DFT results

transition-state theory on optB88-vdW//r2SCAN+rVV10 (no better than guessing on published processes) predicts that the initial uptake of tricarbonyl(1,3-cyclohexadiene)ruthenium with no inhibitor on bare cubic TaN(100), distorted versus amorphous SiO2 with 4.1 OH per nm² (precursor at 10 Pa) (remark: r2SCAN+rVV10 missed its lab check on sticking probabilities; first steps on ideal surfaces, not a film's selectivity; one patch of a glass that a learned potential made; the limits are for a further step that takes 1 s or no time; the slab has a lower form; this approach missed its lab check on selectivity; uptake on SiO2 may be too low; uptake on TaN(100) may be too high) has a lower limit of the base-10 logarithm of the rate of uptake on TaN(100) relative to that on SiO₂ at 150 °C of 1.5, a lower limit of the base-10 logarithm of the rate of uptake on TaN(100) relative to that on SiO₂ at 250 °C of 2.3, a lower limit of the base-10 logarithm of the rate of uptake on TaN(100) relative to that on SiO₂ at 350 °C of 2.8, an upper limit of log10 of the uptake rate on TaN(100) over that on SiO₂ at 150 °C of 10.0, an upper limit of log10 of the uptake rate on TaN(100) over that on SiO₂ at 250 °C of 10.7 and an upper limit of log10 of the uptake rate on TaN(100) over that on SiO₂ at 350 °C of 9.7.